First-principles data

Compound & Symmetry & System & Method & Remark & Result \\
\hline
InGaZnO$_{4}$ (IGZO) & P2/m, monoclinic & Pt$_{Ga}$, Ga and Zn ordered in rows, charge 0, spin 1/2, about Cs symmetry, nucleus: O with 2 Ga at 1.88 to 2.15 Å and 2 Zn at 1.99 Å, 3.61 Å from the atom with the most spin & r2SCAN on HSE06 geometries & - & net spin on the atom (in its Voronoi cell) 0.011 electrons \\
outward N diffusion at Ru(0001) & - & 1.7 N/nm², most stable site at 2.15–4.3 Å depth → most stable site at depth ≤ 2.15 Å & rev-vdW-DF2 & - & overall barrier (without zero-point energy) 1.68 eV; zero-point correction to the barrier 0 eV; rate prefactor (300 °C) 5.8e+12 s⁻¹ \\
Σ3 (111)[1$\bar{1}$0] symmetric tilt CSL boundary in CsCl-type NiAl with Ni substituted by Zr & - & solute replacing Ni at 2.6 Å from the GB plane, coverage of 1 atom per 0.57 nm² & DFT-r2SCAN & not checked against measurements & segregation energy from a substitutional site in bulk NiAl (negative if bound) -0.94 eV \\
gallium zinc oxide (amorphous, 1 Ga per 1 Zn) & - & O atom (bonded to 2 Ga and 1 Zn; 3.47 Å from the defect) at an O vacancy (charge 0; the missing O was bonded to 2 Ga and 2 Zn; nearest metals Zn at 1.7 Å, Ga at 1.8 Å, Ga at 1.8 Å, Zn at 2.6 Å and Zn at 3.1 Å) & LAK on r2SCAN geometries & such values missed their lab check; a learned potential made the glass & quadrupole coupling C_Q of ¹⁷O 5.63 MHz \\
gaseous CoBr(CO)⁻ & - & doublet, anion of: bromo(carbonyl)cobalt & ωB97X-D3(BJ) & - & Hirshfeld charge on the Co atom -0.18 e; Hirshfeld charge on the Br atom -0.46 e; Hirshfeld charge on the carbonyl ligand -0.36 e; Hirshfeld spin population on the Co atom 1.31; Hirshfeld spin population on the Br atom 0.02; Hirshfeld spin population on the carbonyl ligand -0.33 \\
an extra Ni atom in amorphous SiO2 & - & charge +1, Fermi level at mid-gap, mean over cells' lowest sites & DFT-r2SCAN & not checked against measurements; a learned potential made the glass & solution energy (against bulk Ni) 2.43 eV; solution energy (against a free Ni atom) -2.16 eV \\
SiH$_{3}$CH$_{3}$(a) → SiH$_{2}$CH$_{3}$(a) + H(a) on the Si-terminated (111) face of CoSi$_{2}$ & - & - & RPBE//rev-vdW-DF2 & - & energy of the transition state relative to the gas-phase reactant 0.68 eV \\
MgO & Fm-3m & In on Mg's site, charge +1, no free-carrier scattering, 1e20 defects/cm³ & HSE06 (partly with r2SCAN force constants) + T-matrix and Boltzmann transport & the same calculation in r2SCAN missed its lab check on dopants that give free carriers & lattice thermal conductivity at 300 K (with only the defect's mass change) 44.5 W/(m K) \\